ωB97M-V/SMD//B3LYP-D4 with no outer waters gives [CeF3(OH)(H2O)2]⁻ in aqueous solution (roughly octahedral, doublet) a Ce IAO atomic charge of 1.43 e, an IAO charge per coordinated F (avg.) of -0.62 e, an IAO charge per coordinated H2O (avg.) of 0.00 e, an IAO partial charge of the OH ligand of -0.56 e, a q_IAO(most positive H) of 0.408 e and a spin population at the Ce center of 1.01.